DFT results

Task: estimate the r²SCAN+rVV10 result for the etch step (*O)3Si(OH) + HF(g) + HF(g) → (*O)2SiF(OH) + *OH + HF(g) (HF breaking the Si-O back bond, with a second HF as the proton's relay) on a-SiO2, surface OH number density = 4.1 per nm² (reactant-state bonds at one Si centre: r(Si–O) = 1.59/1.61/1.64/1.65 Å, cell area = 1.45 nm²) (remark: one patch of a glass that a learned potential made; one site of one small amorphous model; the saddle covers only part of the step; the surface is metastable, as it has a lower form).
Answer: lower bound on the transition state's imaginary frequency 646 cm-1

Task: estimate the ωB97M-V//ωB97X-D3(BJ) result for the gas-phase dissociative electron attachment e⁻ + MeCHO → CH3CO⁻ + H (parent molecule: acetaldehyde) (remark: not checked against measurements).
Answer: thermochemical threshold energy at 0 K 3.37 eV

Task: estimate the transition-state theory on rev-vdW-DF2//r²SCAN+rVV10 result for the reaction Ru(tmm)(CO)3 → C7H5O3Ru* + H* (by C-H scission; Ru(tmm)(CO)3 = tricarbonyl(trimethylenemethane)ruthenium) on clean (111) surface of iridium (surface cell area 1.02 nm², p = 10 Pa) (remark: this method missed its lab check on sticking probabilities; with estimated vibrations).
Answer: log10 of the reverse rate constant in s⁻¹ (250 °C) 9.6 and log10 of the reaction probability per collision (250 °C) 0.0

Q: What does RPBE//rev-vdW-DF2 give for adsorbed cyclo-CCH(O)CH2CH2CCHCH2CH on the (111) surface of rhodium (remark: the same calculation in rev-vdW-DF2 missed its lab check)?
A: The formation energy (against H2O(g), CH4(g) and H2(g)) is 10.74 eV.

Task: estimate the rev-vdW-DF2 result for the SiBrCl2 adsorbate on a Sc/Si-terminated ScSi(010) slab (bulk axes c < a < b) (remark: this method missed its lab check; the program warned about an electronic state; some starts fell apart, so it may be short-lived).
Answer: formation energy (against HCl(g), SiH4(g), HBr(g) and H2(g)) -4.85 eV

Q: What does RPBE//PBE0-D3(BJ) give for the gas-phase reaction Si(CH3)3(N(C(CH3)(NCH3))(CH3)) → Si(CH3)(N(C(CH3)(NCH3))(CH3)) + C2H6 (remark: not checked against measurements)?
A: The reaction enthalpy at 298 K is 106.8 kJ/mol.

Q: What does r2SCAN meta-GGA give for O_i in a TaN(001)/a-Al2O3/TaN(001) stack with 4.8 extra O atoms/nm² (1.7 angstrom from the electrode's outer atomic plane at interface no. 1, 8.0×10¹³ per square centimetre) (remark: one site in one model; not checked against measurements)?
A: The formation energy at the electrode's Fermi level (against O2 molecules) is -2.90 eV.

Q: What does RPBE at r²SCAN's lattice give for a complex of interstitial hydrogen and the indium vacancy (H_i–V_In) in bixbyite In2O3 (Ia-3) (charge -2, C1 symmetry, local vibrational mode: the 3rd highest of 3, a bend or wag of H across its bond to O)?
A: The harmonic wavenumber is 821 cm-1.